Calculated properties

Formula; Symmetry; Functional; Result
Bi3TiBa3; Cmce, #64; r2SCAN+rVV10; "shortest Ti–Bi bond length 2.78 Å; shortest Ba–Bi bond length 3.48 Å; shortest Ba–Ti bond length 3.55 Å"
GaAc; Cmcm, #63; r2SCAN; "L* 77; a* (CIELAB colour) 1; CIELAB b* (+ yellow, − blue) -2; CIELAB chroma C* 3"
Ni2B; P-1, #2; r2SCAN; "Bader partial charge averaged over Ni sites 0.12 e; Bader partial charge averaged over B sites -0.24 e"
SnHfO4; Cmmm, #65; r2SCAN; bulk elastic modulus 216 GPa
Ca3Pt2P3; Cmcm; r2SCAN; formation enthalpy -1.24 eV per atom
VTiMg14O16; P4/mmm, #123; HSE06; "maximum absolute local magnetic moment on V (atomic-sphere integration) 2.20 μ_B; maximum absolute local magnetic moment on Ti (atomic-sphere integration) 1.29 μ_B"
RhCoTiSc; P4mm, #99; r2SCAN; "Ti quadrupolar coupling magnitude 1.38 MHz; highest ν_NQR(Ti) 0.296 MHz; V_zz at the Co nucleus 1.28 ×10²¹ V/m²; asymmetry parameter of the electric field gradient at Co 0.00; Co quadrupolar coupling magnitude 13.0 MHz; highest ν_NQR(Co) 2.78 MHz"
C7H19Cl2IrOP2; Pc, #7; r2SCAN+rVV10; volume per atom 10.9 Å³ per atom
Pd4AgAl5; P4/mmm; r2SCAN; "modulus of rigidity 53.5 GPa; Young's modulus of elasticity 144 GPa; Poisson's ratio ν 0.34; calculated density 7.62 g/cc; bulk modulus of elasticity 154 GPa; Ranganathan–Ostoja-Starzewski anisotropy index 1.9"
BiAg2Na4P; Amm2, #38; r2SCAN; "m_e*[100] 0.17 m_0; effective electron mass in the c direction 0.51 m_0; b-axis electron effective mass 0.79 m_0"
SnAl2Ag9; P4/mmm, #123; r2SCAN; "λ at the reflectance dip 420 nm; dip reflectance 56 %"
C5H5NOS; Pna21; r2SCAN+rVV10 shifted to the HSE06 gap; "static refractive index n(0) 1.84; high-frequency dielectric constant 3.38; n at 589 nm 1.90; birefringence in the long-wavelength limit 0.318; Δn(589 nm) 0.368; Abbe number (ν_d) 18"
ZnCrHf2; P4/mmm, #123; r2SCAN; formation enthalpy -0.06 eV per atom
TcLaSiN; P4/nmm, #129; r2SCAN; "lanthanum 5d occupation number per atom 1.6; centroid of the occupied La 5d PDOS (E_F = 0) -3.36 eV; lanthanum 4f occupation number per atom 0.2; centroid of the occupied La 4f PDOS (E_F = 0) -2.59 eV; technetium 4d occupation number per atom 6.2; centroid of the occupied Tc 4d PDOS (E_F = 0) -2.51 eV"
V6Ca10O25; P-3, #147; r2SCAN; formation enthalpy -3.07 eV per atom
Rb4GeS4; P4_2/nmc, #137; r2SCAN+rVV10; average electron effective mass 0.46 m_0